First-principles data

| Compound | System | Method | Remark | pre-reaction complex (PRC) formation energy from the free gas molecule and the empty glass host [eV] |
|---|---|---|---|---|
| hydrogenated amorphous silicon carbide (SiC:H) with 42% H (modelled as Si40C44H60) | reaction Si-H + NH3 → Si-NH2 + H2 of one molecule with one Si-H bond, at one 1.5 Å bond picked for a low product, with the attacked Si bonded to 1 H and 3 C, and the leaving H to 1 Si | r2SCAN on r2SCAN+rVV10 geometries | not checked against measurements; the glass is a bond-switching model; other bonds change too | 0.85 |